Simulation summary

Calculations on HgInGaTe4 (I-4) with DFT (LDA) (remark: doubtful: it includes the strain energy of another functional's geometry) yield a ΔE_f of -0.3 eV/atom.
With TPSS, we obtain for TiTa2W3 (Amm2, orthorhombic) (remark: doubtful: it includes the strain energy of another functional's geometry) a ΔE_f of 0.0 eV/atom.
Calculations on Al3NPSb (P3m1) with WC (remark: doubtful: it includes the strain energy of another functional's geometry) yield a ΔE_f of -0.3 eV/atom.
With HSE06+D3(BJ), we obtain for Re3S4SeTe (Cm, monoclinic) (remark: doubtful: it includes the strain energy of another functional's geometry) a ΔE_f of -0.4 eV/atom.
Calculations on GaSc2AlN4 (Pmmm, orthorhombic) with DFT (r2SCAN) yield a ΔE_f of -1.4 eV/atom.
With DFT-PBEsol, we obtain for La2Rh (P-3m1, trigonal) a ΔE_f of -0.5 eV/atom.
With r²SCAN+D3(BJ), we obtain for bismuthinite (Bi2S3) a ΔE_f of -0.5 eV/atom. When it is measured, the formation enthalpy is -143.1 kJ/mol, or -0.2966 eV/atom (bismuthinite).
With DFT (r2SCAN), we obtain for AgMnInTe3 (P1, triclinic) a ΔE_f of -0.4 eV/atom.
Calculations on Au2HgCl3I (P1, triclinic) with DFT (r2SCAN) yield a ΔE_f of -0.4 eV/atom.
Calculations on RuPtRhAl3 (Amm2, orthorhombic) with DFT-PBEsol yield a ΔE_f of -0.7 eV/atom.
Calculations on In2Al4P3Sb3 (P3m1, trigonal) with hybrid DFT (HSE06) (remark: doubtful: it includes the strain energy of another functional's geometry) yield a ΔE_f of -0.3 eV/atom.
Calculations on BeSiAs2 (Pna2_1, orthorhombic) with DFT-PBEsol yield a ΔE_f of -0.2 eV/atom.
With PET-OMat-S (machine-learned potential), we obtain for Cd5S2Te3 (R3m) a ΔE_f of -0.5 eV/atom.
Calculations on Rh2PtNiAl4 (R-3m) with PET-OMat-S (machine-learned potential) yield a ΔE_f of -0.9 eV/atom.
With DFT (LDA), we obtain for YInSe2 (R-3m) (remark: doubtful: it includes the strain energy of another functional's geometry) a ΔE_f of -1.3 eV/atom.
Calculations on PdNiAs (P-62m) with PET-OMat-S (machine-learned potential) yield a ΔE_f of -0.3 eV/atom.
Calculations on Ba3Y (P4/mmm, tetragonal) with DFT-PBEsol yield a ΔE_f of 0.2 eV/atom.
Calculations on HgPbZn3S3Te2 (Cm) with optPBE-vdW yield a ΔE_f of -0.5 eV/atom.
Calculations on Cu2NiPt (P4/mmm, tetragonal) with DFT (LDA) yield a ΔE_f of -0.1 eV/atom.
With PET-MAD-S 1.6 (machine-learned potential), we obtain for Mg3Hg2ZnSe6 (P3m1) a ΔE_f of -0.9 eV/atom.
Calculations on In2Ti2O7 (C2/m, monoclinic) with DFT (r2SCAN) yield a ΔE_f of -2.6 eV/atom.
With rev-vdW-DF2, we obtain for BaPb2I6 (R-3m, rhombohedral) (remark: doubtful: it includes the strain energy of another functional's geometry) a ΔE_f of -1.3 eV/atom.
Calculations on Zr2Mo3Ir (R-3m) with r²SCAN+rVV10 yield a ΔE_f of -0.3 eV/atom.
With DFT (r2SCAN), we obtain for PdZn3N (Pm-3m, cubic) a ΔE_f of 0.1 eV/atom.
Calculations on BaGaTaO5 (C2/c, monoclinic) with MACE-MPA-0 (machine-learned potential) yield a ΔE_f of -2.8 eV/atom.
With DFT-PBEsol, we obtain for Li2InGaSe4 (I-42m) a ΔE_f of -0.9 eV/atom.
With DFT (r2SCAN), we obtain for Mg2HgZnTe4 (P-4m2, tetragonal) a ΔE_f of -0.7 eV/atom.
Calculations on Hg4MgZnSeTe5 (Cm, monoclinic) with hybrid DFT (HSE06) yield a ΔE_f of -0.5 eV/atom.
Calculations on Mn2YBiO6 (R3, rhombohedral) with r²SCAN+rVV10 yield a ΔE_f of -2.4 eV/atom.
Calculations on Sr3AlO (Pm-3m) with DFT (LDA) yield a ΔE_f of -1.4 eV/atom.
With DFT (LDA), we obtain for Na3In2GaO6 (C2/m, monoclinic) (remark: doubtful: it includes the strain energy of another functional's geometry) a ΔE_f of -1.9 eV/atom.
With hybrid DFT (HSE06), we obtain for Ba3CaSn2Bi2 (Fmmm, orthorhombic) a ΔE_f of -0.7 eV/atom.